Computed values

crystal; case; functional; remark; result
AlH(CH₃)₂Cl(a) + Cu(a) → AlH(CH₃)Cl(a) + Cu(CH₃)(a) on θ-CuAl₂(001) (Al-terminated); -; rev-vdW-DF2; "this method missed its lab check; an adsorbate has partly split; the surface itself rearranges; further bonds break past the saddle"; activation energy relative to the separately adsorbed reactants 0.82 eV
Co(C₂H₅)Cl* + H* → CoCl* + C₂H₆* on CoAl(110) (Al/Co termination); -; optB88-vdW//rev-vdW-DF2; "the same calculation in rev-vdW-DF2 missed its lab check; the program warned about an electronic state; only an estimate, as no saddle converged"; activation energy relative to the separately adsorbed reactants 0.38 eV
reaction CH₂CHCHCH₂* + O* → CH₂CHCCH₂* + OH* on the Rh(111) surface; -; RPBE//rev-vdW-DF2; -; activation energy relative to the separately adsorbed reactants 1.58 eV
reaction N(CH₃)₂* + O* → CH₃NCH₂* + OH* on the Mo(110) surface; -; r2SCAN+rVV10//rev-vdW-DF2; "the same calculation in rev-vdW-DF2 missed its lab check; a lower path, on which other bonds change too, may exist"; activation energy relative to the separately adsorbed reactants 1.39 eV
surface reaction SiH₄_ads + F_ads → SiH₃_ads + HF_ads on Si-terminated tetragonal MoSi₂(112); -; rev-vdW-DF2; this method missed its lab check; activation energy relative to the separately adsorbed reactants 1.93 eV
H₂* + O* → OH* + H* on Ru(101̄5) (8.9 O/nm² precoverage); 1.35 nm² cell; rev-vdW-DF2; "this method missed its lab check on clean surfaces' barriers; the layer rearranges into a higher form than its reference, and a lower one may exist; the search may have missed a lower arrangement of the layer"; "activation energy relative to the separately adsorbed reactants 0.39 eV; reverse activation barrier from the separately adsorbed products 1.23 eV; ΔΔE_TS (covered − clean, each vs. gas phase) 1.23 eV"
elementary step BF(ads) + H(ads) → HF(ads) + B(ads) on W(110); -; RPBE//rev-vdW-DF2; only an estimate, as no saddle converged; activation energy relative to the separately adsorbed reactants 2.51 eV
the reaction Ti(N(CH3)2)2(CH3)Cl* + H* → Ti(N(CH3)2)2Cl* + CH4* on Al-terminated Al3Ti(110); -; rev-vdW-DF2; this method missed its lab check; activation energy relative to the separately adsorbed reactants 0.77 eV
H* + Ta(CH₃)Cl₄* → CH₄* + TaCl₄* on Al-terminated Al₃Ta(110); -; RPBE//rev-vdW-DF2; a lower minimum lies just before the saddle; activation energy relative to the separately adsorbed reactants 0.49 eV
reaction CH₂CH(CH)O* + O* → CHCH(CH)O* + OH* on the Ir(211) surface; -; RPBE//rev-vdW-DF2; -; activation energy relative to the separately adsorbed reactants 1.68 eV
reaction CH₃CH(CH₃)NC(CH₃)NC(CH₃)CH₃* + O* → CH₃CH(CH₃)NC(CH₃)NC(CH₂)CH₃* + OH* on the Cu(111) surface; -; optB88-vdW//rev-vdW-DF2; the same calculation in rev-vdW-DF2 missed its lab check; activation energy relative to the separately adsorbed reactants 0.06 eV
reaction CH₂CN* + O* → CHCN* + OH* on the Co(0001) surface; -; rev-vdW-DF2; this method missed its lab check; activation energy relative to the separately adsorbed reactants 1.21 eV
the reaction Si3H8* + F* → SiH3SiH2SiH2* + HF* on Si-terminated MnP-type RhSi(011) (axes b < a < c); -; r2SCAN+rVV10//rev-vdW-DF2; "the same calculation in rev-vdW-DF2 missed its lab check; only an estimate, as no saddle converged"; activation energy relative to the separately adsorbed reactants 1.61 eV
the reaction RhF6* + AlCl2* → RhF5* + AlCl2F* on Al/Rh-terminated RhAl(110); -; rev-vdW-DF2; "this method missed its lab check; only an estimate, as no saddle converged; the top lies below the separated reactants or products"; activation energy relative to the separately adsorbed reactants -1.29 eV
reaction Co(Cp)* + H* → Co* + CpH* on Co/Si-terminated CoSi(100); -; rev-vdW-DF2; "this method missed its lab check; the saddle is only one stage's, and another may be higher; DFT didn't follow the whole path"; activation energy relative to the separately adsorbed reactants 3.00 eV
reaction SiF* + H* → HF* + Si* on Si-terminated tetragonal WSi₂(112); -; rev-vdW-DF2; "this method missed its lab check; the surface itself rearranges"; activation energy relative to the separately adsorbed reactants 1.95 eV